Computed values

| Crystal | Symmetry | Method | Result |
|---|---|---|---|
| NaCaB5O9 | P2_1/c, no. 14 | DFT-r2SCAN | EFG V_zz (Na) 1.01 ×10²¹ V/m²; η_Q(Na) 0.19; magnitude of the Na quadrupole coupling constant 2.53 MHz; position of the highest-frequency peak in the sodium NQR spectrum 1.27 MHz; EFG V_zz (Ca) 3.47 ×10²¹ V/m²; η_Q(Ca) 0.22 |
| SrCaPd2Al4 | Amm2, no. 38 | DFT-r2SCAN | EFG V_zz (Sr) -5.82 ×10²¹ V/m²; η_Q(Sr) 0.97; magnitude of the Sr quadrupole coupling constant 42.9 MHz; position of the highest-frequency peak in the strontium NQR spectrum 6.58 MHz; EFG V_zz (Ca) -2.95 ×10²¹ V/m²; η_Q(Ca) 0.84 |
| Dy3Ru2Ge3 | Cmcm, no. 63 | DFT-r2SCAN | EFG V_zz (Ru) -5.82 ×10²¹ V/m²; η_Q(Ru) 0.51; magnitude of the Ru quadrupole coupling constant 64.8 MHz; position of the highest-frequency peak in the ruthenium NQR spectrum 18.6 MHz |
| Rb2SeBr4Cl2 | I4/mmm | r2SCAN+rVV10 | EFG V_zz (Rb) -0.39 ×10²¹ V/m²; η_Q(Rb) 0.00; magnitude of the Rb quadrupole coupling constant 1.26 MHz; position of the highest-frequency peak in the rubidium NQR spectrum 0.628 MHz; EFG V_zz (Se) 7.81 ×10²¹ V/m²; η_Q(Se) 0.00 |
| K2Ac2RhO7 | R-3c, no. 167 | DFT-r2SCAN | EFG V_zz (K) -3.96 ×10²¹ V/m²; η_Q(K) 0.01; magnitude of the K quadrupole coupling constant 5.77 MHz; position of the highest-frequency peak in the potassium NQR spectrum 2.89 MHz; EFG V_zz (Rh) -1.10 ×10²¹ V/m²; η_Q(Rh) 0.16 |
| Sc4InC2Sb | P-6m2 | DFT-r2SCAN | EFG V_zz (In) -31.5 ×10²¹ V/m²; η_Q(In) 0.00; magnitude of the In quadrupole coupling constant 588 MHz; position of the highest-frequency peak in the indium NQR spectrum 98.0 MHz; EFG V_zz (C) 0.45 ×10²¹ V/m²; η_Q(C) 0.00 |
| NiAuSn | Pnma, no. 62 | DFT-r2SCAN | EFG V_zz (Ni) 1.34 ×10²¹ V/m²; η_Q(Ni) 0.16; magnitude of the Ni quadrupole coupling constant 5.24 MHz; position of the highest-frequency peak in the nickel NQR spectrum 2.63 MHz; EFG V_zz (Sn) -18.9 ×10²¹ V/m²; η_Q(Sn) 0.91 |
| RaGdCuO2(BO3) | P4bm, no. 100 | r2SCAN+U | EFG V_zz (Cu) -7.93 ×10²¹ V/m²; η_Q(Cu) 0.19; magnitude of the Cu quadrupole coupling constant 42.2 MHz; position of the highest-frequency peak in the copper NQR spectrum 21.2 MHz; EFG V_zz (B) 2.79 ×10²¹ V/m²; η_Q(B) 0.02 |
| CsHgUBr6 | P-31c | r2SCAN+U | EFG V_zz (Cs) 2.40 ×10²¹ V/m²; η_Q(Cs) 0.00; magnitude of the Cs quadrupole coupling constant 0.199 MHz; position of the highest-frequency peak in the cesium NQR spectrum 0.043 MHz; EFG V_zz (Br) 11.9 ×10²¹ V/m²; η_Q(Br) 0.34 |
| MnIn2SnBr6 | P2_1/c, no. 14 | r2SCAN+U+rVV10 | EFG V_zz (Mn) -0.44 ×10²¹ V/m²; η_Q(Mn) 0.63; magnitude of the Mn quadrupole coupling constant 3.54 MHz; position of the highest-frequency peak in the manganese NQR spectrum 0.996 MHz; EFG V_zz (In) -1.48 ×10²¹ V/m²; η_Q(In) 0.64 |
| C13H15FN2O2 | C2/c | r2SCAN+rVV10 | EFG V_zz (O) -12.9 ×10²¹ V/m²; η_Q(O) 0.89; magnitude of the O quadrupole coupling constant 7.97 MHz; position of the highest-frequency peak in the oxygen NQR spectrum 2.15 MHz; EFG V_zz (F) 0.50 ×10²¹ V/m²; η_Q(F) 0.07 |
| C9H12BrNO3S | P-1 | r2SCAN+rVV10 | EFG V_zz (N) -12.0 ×10²¹ V/m²; η_Q(N) 0.06; magnitude of the N quadrupole coupling constant 5.95 MHz; position of the highest-frequency peak in the nitrogen NQR spectrum 4.55 MHz; EFG V_zz (S) 4.48 ×10²¹ V/m²; η_Q(S) 0.29 |